First-principles data

As measured, unstrained S (Fddd) has a band gap of 2.5 eV. Within LDA, S (P3₁21) (ε_biax = +2.25% in the (0001) plane, all other strains zero) is found to have a calculated band gap of 1.8 eV.
In experiments on unstrained Al3Zr4 (P6/mmm), the band gap is 0 eV (metallic, no gap). Al₃Zr₄ (P6/mmm) (ε_biax = +2.4% in the (0001) plane, all other strains zero) was studied in PW91, where its calculated band gap equals 0.0 eV.